compound & symmetry & system & method & energy of formation [eV] \\
\hline
Al₅Ga₃P₄As₄ & R3m & neutral As on the Ga site (next to 1 As and 3 P), 48-atom simulation cell, with respect to the elemental phases & SevenNet-0 (machine-learned potential) & 1.33 \\
RhKRb₂Cl₆ & P3̄m1 & neutral Rh self-interstitial, 30-atom simulation cell, with respect to the elemental phases & PBEsol & 3.05 \\